Computed values

- low-density amorphous InGaZnO4 (5.24 g/cm³), O atom (bonded to 2 In and 2 Ga at 1.86 to 2.33 Å), quenched structure 1, no defects: r2SCAN with semicore states (remark: such values missed their lab check; a learned potential made the glass) ¹⁷O quadrupolar coupling constant C_Q -4.02 MHz
- amorphous In-Ga-Zn oxide (In:Ga:Zn = 1:1:4), O atom (bonded to 4 Zn; 3.06 Å from the defect) at an O vacancy holding one H (charge +1; as H on metal; the missing O was bonded to 1 In and 2 Zn; nearest metals Zn at 1.8 Å, In at 2.0 Å, Zn at 3.0 Å, Zn at 3.1 Å and Ga at 3.1 Å): HSE06 on r2SCAN geometries (remark: such values missed their lab check; a learned potential made the glass) ¹⁷O quadrupolar coupling constant C_Q 3.35 MHz
- a-InGaZnO (In:Ga:Zn = 3:1:1), O atom (bonded to 3 In and 1 Zn at 2.00 to 2.53 Å), quenched structure 4, no defects: LAK on r2SCAN geometries (remark: such values missed their lab check; a learned potential made the glass) ¹⁷O quadrupolar coupling constant C_Q -2.08 MHz
- Ga-Zn-O in the amorphous phase (Ga:Zn at. ratio 5:1), O atom (bonded to 3 Ga; 2.98 Å from the defect) at an O vacancy holding one H (charge +1; as H on metal; the missing O was bonded to 3 Ga; nearest metals Ga at 1.8 Å, Ga at 2.2 Å, Ga at 2.4 Å, Ga at 3.3 Å and Ga at 3.5 Å): HSE06 on r2SCAN geometries (remark: such values missed their lab check; a learned potential made the glass) ¹⁷O quadrupolar coupling constant C_Q 6.14 MHz
- amorphous In-Ga-Zn oxide (In:Ga:Zn = 1:3:2), O atom (bonded to 1 In, 2 Ga and 1 Zn; 3.54 Å from the defect) at an O vacancy holding two H (charge 0; as two H on metals; the missing O was bonded to 1 Ga and 3 Zn; nearest metals Ga at 1.8 Å, Zn at 2.0 Å, Zn at 2.2 Å, Zn at 2.2 Å and Ga at 3.0 Å): LAK on r2SCAN geometries (remark: such values missed their lab check; a learned potential made the glass) ¹⁷O quadrupolar coupling constant C_Q 4.01 MHz
- a-InGaZnO (In:Ga:Zn = 1:3:6), O atom (bonded to 2 Ga and 2 Zn; 2.79 Å from the defect) at interstitial H (charge -1; as H on metal; nearest metals Zn at 1.6 Å, Ga at 2.4 Å, Zn at 2.8 Å, Zn at 2.9 Å and Zn at 3.0 Å): r2SCAN (remark: such values missed their lab check; a learned potential made the glass; usually not the lowest form at this charge) ¹⁷O quadrupolar coupling constant C_Q -2.65 MHz, electric-field-gradient (EFG) asymmetry η 0.42
- In-Ga-O in the amorphous phase (In:Ga at. ratio 1:1), O atom (bonded to 2 In and 1 Ga at 1.80 to 2.18 Å), quenched structure 2, no defects: LAK on r2SCAN geometries (remark: such values missed their lab check; a learned potential made the glass; the sign means little, as η is near 1) ¹⁷O quadrupolar coupling constant C_Q 5.31 MHz
- a-InGaZnO (In:Ga:Zn = 1:1:2), O atom (bonded to 1 In and 2 Ga; 3.35 Å from the defect) at an O vacancy (charge +2; the missing O was bonded to 1 In, 1 Ga and 2 Zn; nearest metals Zn at 2.4 Å, Zn at 2.4 Å, Ga at 2.6 Å, Zn at 3.3 Å and Ga at 3.4 Å): HSE06 on r2SCAN geometries (remark: such values missed their lab check; a learned potential made the glass; includes a lasting rearrangement of the glass) ¹⁷O quadrupolar coupling constant C_Q 5.10 MHz